Relaxed structures from a DFT study of interstitial O near the interface of SiO2 on the polar faces of 4H-SiC (model 3)

They can include metastable forms and reference structures, such as a clean host or a free molecule. Learned potentials proposed many of the starting structures, and made any amorphous part.

A periodic cell (C91H8O63Si119, charge +2), relaxed in HSE06:
281
Lattice="11.0972 0 0 -0.4268 11.089 0 -0.2774 0.1456 26.3739" pbc="T T T"
C 4.12 4.501 0.613
C 3.275 7.49 0.594
C 8.033 0.795 0.679
C 5.029 1.532 0.708
C 10.13 3.02 0.737
C 7.133 3.771 0.683
C 5.507 9.652 0.685
C 0.04 0.062 0.755
C 1.958 2.189 0.753
C 1.154 5.228 0.753
C 9.296 5.975 0.8
C 6.311 6.716 0.769
C 0.334 8.179 0.798
C 8.512 8.988 0.821
C 2.412 10.418 0.838
Si 3.714 2.758 1.237
Si 9.773 1.27 1.274
Si 6.737 2.034 1.309
Si 0.727 3.504 1.338
Si 8.847 4.249 1.32
Si 5.846 4.987 1.303
Si 2.866 5.747 1.266
Si 8.028 7.212 1.347
Si 5.011 7.947 1.301
Si 4.188 10.89 1.281
Si -0.104 6.463 1.368
Si 2.031 8.665 1.372
Si 10.23 9.454 1.406
Si 7.175 10.189 1.367
Si 1.626 0.551 1.624
C 9.731 1.282 3.204
C 6.728 2.028 3.203
C 3.724 2.767 3.17
C 0.748 3.505 3.236
C 8.855 4.243 3.22
C 5.859 4.986 3.199
C 2.886 5.736 3.183
C 8.017 7.222 3.236
C 5.01 7.947 3.203
C 7.167 10.168 3.244
C 4.17 10.894 3.202
C -0.096 6.465 3.257
C 2.042 8.671 3.264
C 10.179 9.432 3.288
C 1.617 0.55 3.418
Si 6.302 0.304 3.838
Si 8.44 2.515 3.828
Si 5.437 3.262 3.811
Si 2.46 4.007 3.822
Si 7.577 5.481 3.829
Si 4.585 6.221 3.825
Si 6.724 8.438 3.84
Si 3.348 1.055 3.878
Si 0.312 1.799 3.899
Si 10.566 4.742 3.852
Si 1.613 6.949 3.864
Si 9.727 7.702 3.871
Si 3.745 9.175 3.853
Si 0.771 9.891 3.935
Si 8.881 10.659 3.863
C 6.303 0.301 5.739
C 8.439 2.518 5.736
C 5.445 3.262 5.721
C 2.465 4.006 5.735
C 7.58 5.48 5.736
C 4.59 6.221 5.731
C 6.724 8.433 5.743
C 3.335 1.052 5.773
C 0.324 1.794 5.786
C 10.574 4.745 5.755
C 1.616 6.955 5.765
C 9.723 7.699 5.769
C 3.744 9.178 5.757
C 0.768 9.906 5.814
C 8.873 10.654 5.763
Si 6.726 2.028 6.333
Si 8.866 4.248 6.34
Si 5.868 4.988 6.333
Si 7.158 10.156 6.348
Si 1.617 0.558 6.384
Si 9.717 1.291 6.367
Si 3.745 2.781 6.358
Si 0.76 3.52 6.37
Si 2.892 5.725 6.364
Si -0.091 6.47 6.373
Si 8.011 7.205 6.352
Si 5.018 7.941 6.357
Si 2.046 8.674 6.395
Si 10.15 9.421 6.388
Si 4.176 10.899 6.368
C 6.723 2.026 8.232
C 8.873 4.253 8.239
C 5.867 4.988 8.238
C 7.158 10.149 8.245
C 1.613 0.559 8.287
C 9.721 1.288 8.258
C 3.738 2.78 8.256
C 0.763 3.521 8.273
C 2.89 5.727 8.27
C -0.083 6.479 8.276
C 8.018 7.208 8.255
C 5.014 7.935 8.259
C 2.041 8.679 8.294
C 10.155 9.426 8.286
C 4.168 10.895 8.261
Si 8.011 0.788 8.836
Si 7.159 3.757 8.815
Si 6.307 6.713 8.847
Si 11 0.062 8.899
Si 5.007 1.537 8.852
Si 2.039 2.287 8.895
Si 10.15 3.013 8.855
Si 4.161 4.496 8.877
Si 1.188 5.245 8.899
Si 9.31 5.981 8.856
Si 3.309 7.443 8.908
Si 0.336 8.201 8.924
Si 8.452 8.936 8.875
Si 5.449 9.66 8.864
Si 2.462 10.406 8.898
C 8.005 0.778 10.72
C 7.165 3.757 10.704
C -0.101 0.071 10.816
C 4.996 1.536 10.75
C 2.036 2.295 10.81
C 10.147 3.005 10.761
C 4.157 4.495 10.806
C 1.185 5.249 10.81
C 9.326 5.986 10.765
C 6.32 6.709 10.751
C 3.301 7.436 10.827
C 8.469 8.945 10.79
C 5.447 9.649 10.76
C 2.458 10.411 10.801
C 0.341 8.215 10.856
Si 6.721 2.017 11.251
Si 8.88 4.251 11.278
Si 5.883 4.977 11.294
Si 8.041 7.219 11.316
Si 1.612 0.564 11.414
Si 9.684 1.283 11.371
Si 3.741 2.77 11.426
Si 0.745 3.53 11.398
Si 5.017 7.922 11.374
Si 7.153 10.15 11.354
Si 4.172 10.888 11.372
Si 2.875 5.716 11.474
Si -0.069 6.488 11.451
Si 2.054 8.704 11.478
Si 10.165 9.451 11.484
C 6.723 2.005 13.089
C 8.872 4.266 13.208
C 5.904 4.96 13.228
C 7.146 10.126 13.238
C 1.606 0.598 13.302
C 9.636 1.294 13.305
C 0.698 3.538 13.281
C 8.061 7.222 13.25
C 5.032 7.873 13.253
C 4.194 10.884 13.262
C 3.754 2.771 13.399
C 2.875 5.682 13.443
C -0.054 6.5 13.379
C 2.087 8.732 13.418
Si 7.602 5.509 13.478
C 10.169 9.484 13.452
Si 8.35 2.561 13.706
Si 6.321 0.31 13.768
Si 0.259 1.808 13.826
Si 5.524 3.209 13.799
Si 6.726 8.391 13.809
Si 3.347 1.008 13.904
Si 10.539 4.788 13.924
Si 4.624 6.156 13.908
Si 2.373 3.926 14.035
Si 1.662 7.015 14.046
Si 9.752 7.725 13.983
Si 3.857 9.161 13.956
Si 8.787 10.657 13.978
Si 0.82 10.007 14.059
O 6.459 0.545 15.383
O 0.066 1.889 15.428
O 7.733 2.963 15.378
O 6.727 8.216 15.423
O 3.425 0.852 15.524
C 6.495 3.137 15.503
O 10.182 4.847 15.528
O 4.878 5.885 15.499
H 9.633 7.668 15.456
O 4.262 9.131 15.573
O 8.467 10.692 15.602
O 2.046 3.626 15.651
O 1.781 7.224 15.672
O 1.024 10.261 15.694
Si 0.996 2.652 16.51
H 6.173 3.348 16.523
Si 5.578 8.712 16.468
Si 7.131 11.077 16.46
Si 2.404 0.174 16.596
Si 10.502 4.896 17.125
Si 4.7 6.036 17.103
Si 1.855 6.782 17.238
O 6.336 9.905 17.245
O 1.693 1.453 17.307
O 7.904 1.157 17.482
O -0.006 3.437 17.495
O 0.589 5.881 17.464
O 3.163 5.887 17.479
O 5.235 7.515 17.484
O 5.487 4.843 17.823
O 2.725 10.547 17.81
O 9.322 5.508 18.037
O 1.821 7.863 18.423
Si 7.599 1.64 18.981
O 7.014 3.147 18.954
Si 5.73 4.086 19.247
O 10.515 7.652 19.422
Si 2.584 10.538 19.435
Si 9.622 6.286 19.47
O 6.521 0.665 19.695
O 4.47 3.171 19.658
Si 0.908 8.231 19.735
O 8.993 1.598 19.786
O 1.157 9.841 19.825
O 3.833 9.619 19.917
O 8.171 6.711 20.003
O 3.063 0.947 20.055
O 6.025 5.206 20.353
O 10.403 5.182 20.369
O 5.857 7.854 20.499
Si 3.839 2.174 20.788
Si 6.779 6.566 20.802
Si 4.77 8.928 21.044
O 1.359 7.638 21.176
Si 6.276 0.587 21.313
Si 9.056 1.679 21.398
O 5.019 1.523 21.681
O 2.92 3.049 21.77
O 9.419 3.178 21.815
Si 10.352 4.487 21.831
O 5.587 10.144 21.75
O 10.121 0.646 22.011
O 7.599 1.235 21.976
O 3.806 8.129 22.046
O 2.777 5.701 22.096
Si 2.464 7.278 22.31
O 0.692 4.136 22.441
O 7.12 6.406 22.372
Si 2.289 4.256 22.636
O 9.634 5.543 22.793
O 8.765 9.63 23.278
Si 8.254 6.001 23.442
Si 9.509 11.057 23.459
O 2.024 7.601 23.869
O -0.119 11.046 24.125
O 2.701 4.197 24.215
O 8.673 7.276 24.319
Si 8.075 8.741 24.438
O 9.025 0.824 24.473
O 7.744 4.926 24.503
O 6.469 8.632 24.542
O 5.268 4.116 24.624
O 7.152 2.437 24.675
O 3.973 9.108 24.697
O 5.956 11.112 24.683
O 4.08 6.403 24.77
Si 3.913 4.822 25.114
Si 3.177 7.732 25.055
Si 7.593 0.996 25.197
Si 6.751 3.879 25.201
Si 5.393 9.679 25.202
Si 0.829 0.406 25.572
O 1.369 1.975 25.73
O 8.556 9.424 25.814
O 1.747 10.562 25.807
H 4.758 1.66 25.983
H 9.887 3.189 26.013
H 0.824 5.366 26.029
H 6.052 6.864 26.048
H 9.05 6.14 26.085
H 0.056 8.335 26.075

A periodic cell (C91H8O63Si119, charge +1, net moment 1 μB), relaxed in HSE06:
281
Lattice="11.0972 0 0 -0.4268 11.089 0 -0.2774 0.1456 26.3739" pbc="T T T"
C 4.118 4.49 0.61
C 3.273 7.479 0.591
C 8.031 0.784 0.678
C 5.028 1.522 0.705
C 10.128 3.009 0.735
C 7.132 3.76 0.681
C 5.506 9.641 0.683
C 0.038 0.051 0.752
C 1.956 2.178 0.751
C 1.153 5.216 0.75
C 9.295 5.964 0.796
C 6.31 6.705 0.765
C 0.333 8.168 0.795
C 8.511 8.977 0.818
C 2.41 10.408 0.835
Si 3.712 2.747 1.237
Si 9.771 1.26 1.275
Si 6.736 2.023 1.31
Si 0.726 3.493 1.339
Si 8.846 4.239 1.321
Si 5.845 4.977 1.303
Si 2.865 5.736 1.266
Si 8.027 7.201 1.347
Si 5.009 7.936 1.301
Si 4.186 10.88 1.282
Si -0.106 6.451 1.368
Si 2.029 8.654 1.372
Si 10.229 9.442 1.406
Si 7.174 10.178 1.368
Si 1.625 0.54 1.623
C 9.73 1.271 3.201
C 6.728 2.017 3.201
C 3.723 2.756 3.167
C 0.748 3.494 3.233
C 8.854 4.232 3.217
C 5.859 4.975 3.196
C 2.885 5.725 3.18
C 8.016 7.211 3.233
C 5.01 7.936 3.2
C 7.166 10.157 3.242
C 4.169 10.883 3.198
C -0.097 6.454 3.253
C 2.042 8.661 3.26
C 10.178 9.421 3.285
C 1.616 0.539 3.414
Si 6.302 0.293 3.84
Si 8.44 2.504 3.831
Si 5.437 3.251 3.813
Si 2.46 3.996 3.823
Si 7.576 5.47 3.831
Si 4.584 6.21 3.826
Si 6.724 8.427 3.842
Si 3.347 1.044 3.88
Si 0.312 1.788 3.901
Si 10.565 4.731 3.855
Si 1.612 6.939 3.865
Si 9.727 7.691 3.872
Si 3.744 9.164 3.855
Si 0.77 9.88 3.937
Si 8.881 10.648 3.866
C 6.304 0.29 5.737
C 8.44 2.506 5.733
C 5.445 3.251 5.717
C 2.465 3.994 5.731
C 7.58 5.469 5.731
C 4.59 6.21 5.726
C 6.725 8.422 5.739
C 3.335 1.041 5.768
C 0.324 1.782 5.783
C 10.575 4.733 5.752
C 1.615 6.944 5.761
C 9.723 7.688 5.765
C 3.744 9.168 5.753
C 0.767 9.895 5.812
C 8.873 10.643 5.761
Si 6.727 2.017 6.338
Si 8.866 4.237 6.345
Si 5.869 4.977 6.338
Si 1.617 0.548 6.389
Si 9.717 1.28 6.373
Si 3.746 2.769 6.36
Si 0.76 3.508 6.375
Si 2.892 5.715 6.365
Si -0.092 6.459 6.376
Si 8.012 7.194 6.355
Si 5.018 7.931 6.359
Si 2.046 8.663 6.397
Si 10.149 9.409 6.394
Si 7.16 10.144 6.355
Si 4.176 10.889 6.372
C 6.725 2.015 8.228
C 3.74 2.767 8.249
C 8.874 4.241 8.235
C 5.868 4.978 8.233
C 8.02 7.196 8.247
C 7.161 10.137 8.246
C 1.615 0.549 8.285
C 9.723 1.276 8.256
C 0.765 3.508 8.271
C 2.889 5.717 8.261
C -0.085 6.468 8.273
C 5.014 7.927 8.252
C 2.042 8.668 8.29
C 10.155 9.413 8.285
C 4.17 10.886 8.259
Si 8.011 0.777 8.845
Si 7.16 3.747 8.823
Si 6.31 6.706 8.848
Si -0.095 0.049 8.902
Si 5.011 1.53 8.861
Si 2.045 2.276 8.902
Si 10.15 3.002 8.863
Si 4.158 4.484 8.876
Si 1.187 5.234 8.9
Si 9.307 5.969 8.865
Si 3.311 7.432 8.908
Si 0.337 8.189 8.927
Si 8.452 8.918 8.888
Si 5.45 9.651 8.868
Si 2.465 10.395 8.901
C 8.007 0.768 10.723
C 7.163 3.75 10.7
C 6.321 6.709 10.734
C 5.003 1.529 10.754
C 2.047 2.285 10.814
C 10.147 2.993 10.757
C 4.15 4.485 10.783
C 1.183 5.237 10.803
C 9.323 5.971 10.764
C 3.302 7.426 10.821
C 8.468 8.918 10.8
C 5.449 9.642 10.757
C 2.464 10.399 10.798
C -0.521 11.142 10.809
C 0.343 8.202 10.851
Si 6.726 2.015 11.276
Si 8.874 4.241 11.305
Si 5.876 4.981 11.284
Si 1.619 0.552 11.416
Si 9.692 1.268 11.372
Si 3.758 2.769 11.446
Si 0.746 3.516 11.397
Si -0.076 6.474 11.447
Si 8.034 7.183 11.359
Si 5.022 7.914 11.371
Si 7.159 10.136 11.36
Si 4.178 10.882 11.376
Si 2.874 5.702 11.467
Si 2.056 8.692 11.478
Si 10.164 9.434 11.486
C 6.74 2.004 13.108
C 5.863 4.984 13.141
C 8.875 4.236 13.193
C 5.031 7.875 13.247
C 7.15 10.111 13.236
C 1.624 0.586 13.3
C 9.662 1.26 13.285
C 0.708 3.522 13.277
C 8.048 7.164 13.283
C 4.201 10.879 13.261
C 3.794 2.776 13.425
C 2.866 5.676 13.432
C -0.059 6.484 13.366
C 2.089 8.72 13.416
C 10.172 9.46 13.45
Si 8.39 2.523 13.74
Si 7.559 5.42 13.652
Si 6.329 0.313 13.774
Si 0.27 1.789 13.814
Si 5.606 3.276 13.848
Si 6.734 8.369 13.81
Si 3.369 1.012 13.907
Si 10.529 4.768 13.906
Si 4.62 6.15 13.877
Si 2.387 3.914 14.032
Si 1.651 7 14.033
Si 9.739 7.697 13.982
Si 3.861 9.158 13.951
Si 8.793 10.641 13.972
Si 0.822 9.994 14.053
O 6.44 0.492 15.388
O 0.079 1.87 15.418
O 7.934 2.868 15.359
C 6.8 3.546 15.381
O 6.719 8.215 15.427
O 3.425 0.836 15.527
O 10.214 4.863 15.52
O 4.856 5.902 15.478
H 9.659 7.654 15.46
O 4.25 9.123 15.574
O 8.471 10.685 15.597
O 2.045 3.623 15.652
O 1.742 7.202 15.666
O 1.02 10.247 15.692
H 6.594 4.001 16.342
Si 7.128 11.072 16.449
Si 0.998 2.642 16.498
Si 5.573 8.716 16.466
Si 2.399 0.165 16.587
Si 10.504 4.882 17.114
Si 4.686 6.042 17.079
Si 1.837 6.771 17.229
O 1.691 1.444 17.305
O 6.343 9.895 17.255
O 7.917 1.129 17.494
O -0.009 3.421 17.486
O 0.583 5.865 17.506
O 3.152 5.888 17.469
O 5.222 7.516 17.481
O 5.465 4.857 17.825
O 2.711 10.535 17.811
O 9.316 5.488 18.03
O 1.806 7.861 18.412
Si 7.59 1.638 18.968
O 7.005 3.145 18.953
Si 5.715 4.078 19.225
O 10.505 7.637 19.431
Si 2.575 10.526 19.43
Si 9.616 6.265 19.458
O 6.514 0.667 19.698
O 4.459 3.161 19.653
Si 0.901 8.217 19.727
O 8.978 1.606 19.793
O 1.149 9.827 19.834
O 3.824 9.608 19.916
O 8.165 6.688 19.999
O 3.056 0.932 20.061
O 6.011 5.189 20.349
O 10.394 5.163 20.367
O 5.856 7.843 20.501
Si 3.834 2.163 20.78
Si 6.771 6.546 20.791
Si 4.768 8.919 21.037
O 1.358 7.621 21.169
Si 6.269 0.582 21.31
Si 9.041 1.676 21.4
O 5.011 1.516 21.683
O 5.58 10.137 21.746
O 2.913 3.038 21.767
O 9.412 3.169 21.836
Si 10.347 4.478 21.83
O 10.111 0.641 22.01
O 7.59 1.224 21.986
O 3.805 8.12 22.044
O 2.778 5.691 22.095
Si 2.463 7.268 22.303
O 0.688 4.131 22.442
O 7.114 6.387 22.365
Si 2.287 4.245 22.631
O 9.635 5.54 22.792
O 8.763 9.62 23.276
Si 8.248 5.989 23.435
Si 9.503 11.049 23.456
O 2.023 7.59 23.864
O -0.124 11.039 24.122
O 2.701 4.185 24.211
O 8.663 7.265 24.313
Si 8.069 8.731 24.435
O 9.021 0.812 24.474
O 7.745 4.912 24.497
O 6.464 8.625 24.537
O 5.268 4.109 24.622
O 7.148 2.426 24.675
O 3.97 9.098 24.695
O 5.951 11.103 24.683
O 4.078 6.392 24.767
Si 3.911 4.811 25.113
Si 3.174 7.721 25.053
Si 7.589 0.986 25.198
Si 6.751 3.87 25.201
Si 5.389 9.67 25.201
Si 0.825 0.396 25.571
O 1.366 1.965 25.726
O 8.553 9.412 25.81
O 1.745 10.553 25.803
H 4.758 1.65 25.981
H 9.886 3.178 26.011
H 0.822 5.354 26.026
H 6.051 6.853 26.045
H 9.048 6.128 26.081
H 0.054 8.325 26.072

A periodic cell (C91H8O63Si119), relaxed in HSE06:
281
Lattice="11.0972 0 0 -0.4268 11.089 0 -0.2774 0.1456 26.3739" pbc="T T T"
C 4.116 4.496 0.613
C 3.271 7.485 0.593
C 8.028 0.79 0.683
C 5.025 1.527 0.709
C 10.126 3.014 0.739
C 7.13 3.766 0.685
C 5.504 9.646 0.688
C 0.035 0.056 0.756
C 1.953 2.183 0.755
C 1.151 5.221 0.753
C 9.293 5.969 0.799
C 6.308 6.711 0.768
C 0.33 8.174 0.799
C 8.508 8.982 0.822
C 2.408 10.413 0.838
Si 3.71 2.752 1.244
Si 9.769 1.265 1.284
Si 6.734 2.029 1.317
Si 0.724 3.498 1.346
Si 8.845 4.244 1.328
Si 5.843 4.983 1.31
Si 2.862 5.741 1.272
Si 5.007 7.941 1.307
Si 4.184 10.886 1.289
Si -0.108 6.457 1.374
Si 8.025 7.206 1.354
Si 2.027 8.66 1.378
Si 10.226 9.447 1.414
Si 7.172 10.184 1.375
Si 1.623 0.545 1.628
C 9.728 1.276 3.205
C 6.726 2.022 3.204
C 3.721 2.761 3.17
C 0.746 3.498 3.236
C 8.853 4.237 3.22
C 5.857 4.98 3.198
C 2.883 5.731 3.182
C 8.014 7.216 3.236
C 5.007 7.941 3.203
C 7.164 10.162 3.245
C 4.167 10.888 3.202
C -0.099 6.459 3.256
C 2.039 8.666 3.263
C 10.176 9.426 3.288
C 1.614 0.543 3.417
Si 6.3 0.298 3.85
Si 8.438 2.509 3.84
Si 5.435 3.256 3.822
Si 2.458 4.001 3.831
Si 7.574 5.475 3.839
Si 4.582 6.215 3.834
Si 3.345 1.048 3.888
Si 0.31 1.793 3.909
Si 10.564 4.736 3.863
Si 1.61 6.944 3.872
Si 9.725 7.695 3.88
Si 6.722 8.432 3.851
Si 3.742 9.169 3.863
Si 0.768 9.885 3.946
Si 8.879 10.652 3.875
C 6.303 0.294 5.741
C 8.438 2.511 5.736
C 5.444 3.255 5.72
C 2.464 3.999 5.733
C 7.579 5.474 5.734
C 4.588 6.216 5.729
C 6.723 8.427 5.743
C 3.333 1.045 5.771
C 0.322 1.786 5.787
C 10.573 4.738 5.755
C 1.613 6.95 5.763
C 9.721 7.693 5.768
C 3.742 9.174 5.756
C 0.764 9.899 5.817
C 8.871 10.647 5.765
Si 6.725 2.022 6.349
Si 5.867 4.983 6.348
Si 1.615 0.552 6.4
Si 9.714 1.284 6.384
Si 3.745 2.772 6.369
Si 0.759 3.513 6.383
Si 8.864 4.242 6.356
Si 2.889 5.72 6.373
Si -0.094 6.463 6.386
Si 8.01 7.199 6.365
Si 5.016 7.936 6.369
Si 2.044 8.668 6.407
Si 10.146 9.413 6.407
Si 7.159 10.148 6.369
Si 4.175 10.894 6.383
C 6.725 2.019 8.231
C 3.739 2.769 8.25
C 8.873 4.246 8.236
C 5.866 4.984 8.234
C 8.019 7.201 8.248
C 1.613 0.552 8.29
C 9.72 1.278 8.259
C 0.765 3.512 8.271
C 2.886 5.723 8.261
C -0.087 6.472 8.275
C 5.013 7.933 8.255
C 2.041 8.673 8.294
C 10.15 9.415 8.293
C 7.161 10.14 8.255
C 4.169 10.893 8.264
Si 7.159 3.751 8.835
Si 10.999 0.051 8.915
Si 8.009 0.782 8.861
Si 5.012 1.537 8.876
Si 2.045 2.281 8.912
Si 10.149 3.005 8.871
Si 4.154 4.488 8.883
Si 1.185 5.238 8.907
Si 9.302 5.975 8.879
Si 6.312 6.712 8.86
Si 3.311 7.436 8.917
Si 0.335 8.194 8.938
Si 8.448 8.915 8.913
Si 5.45 9.656 8.88
Si 2.465 10.4 8.911
C 8.005 0.773 10.735
C 7.161 3.757 10.7
C 6.32 6.719 10.732
C 5.007 1.538 10.764
C 2.049 2.287 10.817
C 10.148 2.995 10.75
C 4.143 4.49 10.771
C 1.179 5.241 10.802
C 9.32 5.977 10.764
C 3.302 7.432 10.825
C 8.462 8.906 10.822
C 5.448 9.65 10.763
C 2.466 10.403 10.803
C -0.523 11.143 10.816
C 0.343 8.207 10.855
Si 6.73 2.032 11.307
Si 8.873 4.246 11.321
Si 5.87 4.992 11.29
Si 1.619 0.555 11.422
Si 9.691 1.275 11.386
Si 0.742 3.517 11.399
Si 8.026 7.161 11.42
Si 5.026 7.919 11.38
Si 7.16 10.138 11.378
Si 4.181 10.891 11.388
Si 3.763 2.781 11.462
Si 2.872 5.703 11.468
Si -0.083 6.477 11.451
Si 2.056 8.695 11.486
Si 10.158 9.434 11.501
C 6.752 2.025 13.136
C 5.841 5.01 13.097
C 8.886 4.237 13.156
C 7.147 10.113 13.25
C 1.628 0.587 13.303
C 9.668 1.259 13.29
C 0.711 3.523 13.277
C 8.031 7.113 13.335
C 5.03 7.888 13.252
C 4.204 10.89 13.268
C 3.8 2.788 13.433
C 2.86 5.683 13.429
C -0.063 6.488 13.36
C 2.089 8.724 13.422
C 10.167 9.455 13.46
Si 6.334 0.337 13.783
Si 0.271 1.79 13.811
Si 8.417 2.551 13.783
Si 6.744 8.354 13.825
Si 3.374 1.028 13.908
Si 5.638 3.337 13.874
Si 10.513 4.767 13.885
Si 7.514 5.294 13.855
Si 4.624 6.152 13.856
Si 2.39 3.918 14.028
Si 1.641 6.999 14.027
Si 9.718 7.681 13.993
Si 3.864 9.167 13.955
Si 8.792 10.646 13.976
Si 0.818 9.995 14.055
C 7.013 3.912 15.245
O 6.426 0.504 15.401
O 0.097 1.862 15.418
O 8.035 2.944 15.357
O 6.711 8.235 15.447
O 3.422 0.847 15.53
O 10.248 4.893 15.51
O 4.839 5.938 15.469
H 9.692 7.656 15.473
O 4.237 9.135 15.584
O 8.466 10.694 15.604
O 2.046 3.635 15.655
O 1.722 7.195 15.667
O 1.018 10.251 15.698
H 6.701 4.215 16.235
Si 7.122 11.091 16.448
Si 1.001 2.65 16.493
Si 5.564 8.736 16.474
Si 2.394 0.176 16.584
Si 10.506 4.888 17.1
Si 4.683 6.059 17.066
Si 1.83 6.769 17.225
O 1.693 1.455 17.314
O 6.332 9.917 17.266
O 7.928 1.133 17.506
O -0.013 3.426 17.48
O 0.582 5.863 17.539
O 3.151 5.901 17.474
O 5.212 7.532 17.49
O 5.456 4.873 17.82
O 2.706 10.546 17.813
O 9.317 5.492 18.026
O 1.801 7.871 18.407
Si 7.591 1.656 18.965
O 7.005 3.161 18.969
Si 5.71 4.093 19.21
Si 9.618 6.267 19.447
O 10.503 7.643 19.441
Si 2.572 10.534 19.426
O 6.517 0.684 19.705
O 4.457 3.172 19.651
Si 0.902 8.222 19.722
O 8.975 1.626 19.803
O 1.151 9.832 19.842
O 3.823 9.618 19.919
O 8.168 6.69 19.998
O 3.056 0.938 20.069
O 6 5.202 20.346
O 10.389 5.168 20.37
O 5.864 7.858 20.509
Si 3.835 2.174 20.776
Si 6.771 6.551 20.783
Si 4.77 8.932 21.035
O 1.363 7.626 21.167
Si 6.268 0.598 21.311
Si 9.037 1.688 21.407
O 5.01 1.531 21.687
O 5.577 10.152 21.748
O 2.912 3.046 21.767
Si 10.346 4.488 21.832
O 9.414 3.177 21.856
O 10.107 0.651 22.016
O 7.588 1.234 21.998
O 3.809 8.13 22.046
O 2.786 5.7 22.1
Si 2.467 7.277 22.3
O 0.69 4.145 22.444
O 7.115 6.388 22.36
Si 2.29 4.255 22.631
O 9.638 5.549 22.8
O 8.76 9.627 23.281
Si 8.245 5.995 23.433
Si 9.499 11.058 23.46
O 2.025 7.598 23.863
O -0.128 11.045 24.127
O 2.701 4.192 24.212
O 8.655 7.271 24.313
Si 8.065 8.738 24.438
O 9.018 0.818 24.48
O 7.741 4.918 24.497
O 6.46 8.633 24.539
O 5.267 4.115 24.626
O 7.146 2.432 24.68
O 3.967 9.105 24.699
O 5.948 11.111 24.688
O 4.076 6.399 24.77
Si 3.909 4.817 25.117
Si 3.173 7.727 25.056
Si 7.586 0.993 25.205
Si 6.749 3.877 25.206
Si 5.386 9.677 25.208
Si 0.821 0.401 25.577
O 1.363 1.97 25.729
O 8.549 9.416 25.813
O 1.742 10.559 25.805
H 4.756 1.655 25.985
H 9.884 3.182 26.015
H 0.82 5.358 26.029
H 6.049 6.858 26.048
H 9.046 6.133 26.084
H 0.052 8.331 26.076
